{"compound": "monoclinic ZrO2", "space_group": "P21/c", "system": "Nb on Zr's site next to Sc on Zr's site, charge -1, spin 1/2, about C1 symmetry, nucleus: Zr with 7 O at 2.06 to 2.27 Å, 3.32 Å from the atom with the most spin", "method": "DD-PBE0 on HSE06 geometries", "remark": "not checked against measurements", "quadrupole coupling eQVzz/h of ⁹¹Zr [MHz]": -22.0}
{"compound": "ZrSiO4", "space_group": "I41/amd", "system": "N on O's site next to Y on Zr's site, charge 0, spin 1, about Cs symmetry, nucleus: Zr with 7 O at 2.06 to 2.30 Å and 1 N at 2.26 Å, 2.26 Å from the atom with the most spin", "method": "PBEsol on HSE06 geometries", "quadrupole coupling eQVzz/h of ⁹¹Zr [MHz]": -16.9, "net spin on the atom (in its Voronoi cell) [electrons]": -0.017}
{"compound": "HfZrO4", "space_group": "Pc", "system": "Y on Zr's site next to interstitial H, polar orthorhombic phase, Hf and Zr in alternate (001) planes, charge -1, spin 1/2, about C1 symmetry, nucleus: Zr with 7 O at 2.04 to 2.31 Å, 3.55 Å from the atom with the most spin", "method": "PBEsol on HSE06 geometries", "remark": "not checked against measurements; this charge is never the stable one", "quadrupole coupling eQVzz/h of ⁹¹Zr [MHz]": 21.3}